Computed values

formula, system, functional, remark, result
amorphous indium gallium zinc oxide with an atomic ratio of In:Ga:Zn = 2:2:1, "Zn atom (bonded to 5 O at 1.97 to 2.24 Å), defect-free, quenched sample 5", r2SCAN with semicore states, such values missed their lab check; a learned potential made the glass, ⁶⁷Zn quadrupolar coupling constant C_Q -14.1 MHz
a-Al₂O₃ slab with 7.2 surface OH per nm², "reaction C8H17S* + H* → OctSH at a full inhibitor layer of 1-octanethiol (bound by OctSH + OH* → C8H17S* + H2O; 4.5 per nm²), 1.11 nm² cell", transition-state theory on ωB97M-V//r2SCAN+rVV10, r2SCAN+rVV10 missed its lab check on layers' densities and losses; one patch of a glass that a learned potential made; the slab has a lower form, Arrhenius-form activation energy for release of the gaseous product from the surface at 250 °C 1.20 eV; log10 k in s⁻¹ for the product desorption step at 250 °C 9.0